{"compound": "orthorhombic HfScCo4Si4", "space_group": "#65", "method": "DFT-PBEsol", "average distance from Hf to its 16 nearest neighbors [Å]": 2.942}